First-principles data

formula & space group & system & method & remark & result \\
\hline
Hf$_{2}$(CN$_{2}$)N$_{2}$ & No. 164 & N$_\text{i}$ & DD-RSH-CAM & further charges may be stable & transition level above valence band (+3/+2) 0.98 eV; transition level below conduction band (+3/+2) 3.01 eV; transition level above valence band (+2/+1) 0.99 eV; transition level below conduction band (+2/+1) 3.00 eV; transition level above valence band (+1/0) 1.49 eV; transition level below conduction band (+1/0) 2.49 eV \\
α-alumina & - & Si$_\text{Al}$ & DFT (r2SCAN) & some electrons of Si_Al(-2) may be the host's own & transition level above valence band (-1/-2) 6.89 eV \\
Cd4Te3Se & P-43m & N on Te's site & hybrid DFT (HSE06) & - & transition level above valence band (0/-1) 0.08 eV; transition level below conduction band (0/-1) 1.36 eV \\
Cd$_{2}$Sn$_{2}$AsP$_{3}$ & No. 5 & H$_\text{i}$ & hybrid DFT (HSE06) & - & transition level above valence band (+1/0) 0.97 eV; transition level below conduction band (+1/0) 0.00 eV \\
SrBe$_{2}$N$_{2}$ & No. 140 & Va$_\text{Be}$ & r2SCAN with HSE06 band edges & - & transition level above valence band (+4/+3) 0.09 eV; transition level below conduction band (+4/+3) 2.98 eV; transition level above valence band (0/-1) 1.44 eV; transition level below conduction band (0/-1) 1.62 eV; transition level above valence band (-1/-2) 1.81 eV; transition level below conduction band (-1/-2) 1.25 eV \\
NdCuS$_{2}$ & No. 14 & H$_\text{i}$ & r2SCAN with HSE06 band edges & 4f levels left out & transition level above valence band (+1/-1) 1.16 eV; transition level below conduction band (+1/-1) 0.91 eV \\
fluorite calcium fluoride & - & Na$_\text{Ca}$ & hybrid DFT (HSE06) & - & transition level above valence band (+1/0) 0.68 eV; transition level below conduction band (+1/0) 8.77 eV; transition level above valence band (0/-1) 1.20 eV; transition level below conduction band (0/-1) 8.25 eV \\
monoclinic HfO2 & P21/c & N on O's site next to interstitial Li & hybrid DFT (HSE06) & some electrons of N_O–Li_i(-2) may be the host's own & transition level above valence band (0/-2) 5.63 eV; transition level below conduction band (0/-2) 0.06 eV \\
Sr2O(CN2) & R-3m & S on N's site & hybrid DFT (HSE06) & further charges may be stable & transition level above valence band (+1/-1) 2.91 eV; transition level below conduction band (+1/-1) 2.01 eV \\
MgHgSe$_{2}$ & No. 115 & Cr$_\text{Mg}$ & r2SCAN+rVV10 with HSE06 band edges & further charges may be stable & transition level above valence band (+2/+1) 0.32 eV; transition level below conduction band (+2/+1) 1.19 eV; transition level above valence band (+1/0) 0.90 eV; transition level below conduction band (+1/0) 0.61 eV \\
CuHg$_{2}$AlTe$_{4}$ & No. 31 & Al$_\text{Cu}$ & hybrid DFT (HSE06) & further charges may be stable & transition level above valence band (+2/+1) 0.99 eV; transition level below conduction band (+2/+1) 0.02 eV; transition level above valence band (+1/0) 1.01 eV; transition level below conduction band (+1/0) 0.00 eV \\
cubic dicalcium germanide & - & B$_\text{Ge}$ & r2SCAN with HSE06 band edges & - & transition level above valence band (+1/0) 0.47 eV; transition level below conduction band (+1/0) 0.56 eV; transition level above valence band (0/-1) 0.93 eV; transition level below conduction band (0/-1) 0.10 eV \\
calcium magnesium silicide (CaMgSi) & No. 62 & Mg$_\text{i}$ & hybrid DFT (HSE06) & further charges may be stable & transition level above valence band (+2/+1) 0.24 eV; transition level below conduction band (+2/+1) 0.05 eV; transition level above valence band (+1/0) 0.28 eV; transition level below conduction band (+1/0) 0.01 eV \\
MgZn$_{7}$Se$_{8}$ & No. 216 & Cr$_\text{Mg}$ & hybrid DFT (HSE06) & - & transition level above valence band (+1/0) 0.57 eV; transition level below conduction band (+1/0) 1.92 eV; transition level above valence band (0/-1) 2.30 eV; transition level below conduction band (0/-1) 0.19 eV \\
Ge5Si11 & P1 & Ge vacancy, site 1a at 0.49 0.43 0.69 & r2SCAN with HSE06 band edges & - & transition level above valence band (+1/0) 0.17 eV; transition level below conduction band (+1/0) 0.91 eV; transition level above valence band (0/-1) 0.81 eV; transition level below conduction band (0/-1) 0.26 eV \\
zinc-blende SiGe & F-43m & B on Si's site next to a vacancy of Ge, an ordered alloy & DFT (r2SCAN) & B_Si–v_Ge(-1) can rearrange into a lower defect; B_Si–v_Ge(-2) can rearrange into a lower defect & transition level above valence band (-1/-2) 0.77 eV \\
4H-silicon carbide & No. 186 & Cl$_\text{C}$–Va$_\text{C}$ pair & DFT (r2SCAN) & - & transition level above valence band (+3/+2) 0.58 eV \\
lanthanum fluoride selenide (LaSeF) & No. 194 & N$_\text{Se}$ & hybrid DFT (HSE06) & - & transition level above valence band (+3/+1) 0.62 eV; transition level below conduction band (+3/+1) 2.01 eV; transition level above valence band (+1/-1) 1.42 eV; transition level below conduction band (+1/-1) 1.21 eV \\
LiMg$_{2}$RuH$_{7}$ & No. 194 & Zn$_\text{Li}$ & DD-RSH-CAM & - & transition level above valence band (+1/-1) 4.75 eV; transition level below conduction band (+1/-1) 1.30 eV \\
Zn$_{2}$AlO$_{2}$N & No. 36 & Va$_\text{N}$ & hybrid DFT (HSE06) & - & transition level above valence band (+3/+1) 0.96 eV; transition level below conduction band (+3/+1) 2.35 eV \\
K$_{2}$Au$_{2}$SnS$_{4}$ & No. 2 & Au$_\text{K}$, Wyckoff site 2i, x = 0.21, y = 0.19, z = 0.58 & r2SCAN+rVV10 with HSE06 band edges & - & transition level above valence band (+1/0) 0.14 eV; transition level below conduction band (+1/0) 2.52 eV; transition level above valence band (0/-2) 1.87 eV; transition level below conduction band (0/-2) 0.79 eV \\
LaZnSbO & P4/nmm & Sb vacancy & r2SCAN with HSE06 band edges & - & transition level above valence band (+1/-1) 0.47 eV; transition level below conduction band (+1/-1) 0.11 eV \\
Ga$_{2}$TeS$_{2}$ & No. 109 & Ni$_\text{Ga}$ & hybrid DFT (HSE06) & - & transition level above valence band (0/-1) 0.49 eV; transition level below conduction band (0/-1) 2.53 eV; transition level above valence band (-1/-2) 2.52 eV; transition level below conduction band (-1/-2) 0.49 eV \\
low quartz (silica) & - & C$_\text{O}$–N$_\text{O}$ pair & hybrid DFT (HSE06) & - & transition level above valence band (+1/0) 3.47 eV; transition level below conduction band (+1/0) 4.31 eV \\